{"compound": "Cu", "space_group": "Fm-3m, #225", "system": "adsorbed atomic Br on the (100) surface, surface: vicinal (9 -1 1) (no reconstruction), step-edge direction: [011], terrace width: 11.4 Å, coverage: 1 Br per 7.6 Å of step, adsorption site: step, coordination: 2 Cu (step edge) + 2 Cu (terrace)", "method": "DFT-PBEsol", "remark": "not checked against measurements", "energy relative to its best terrace site [eV]": -0.05}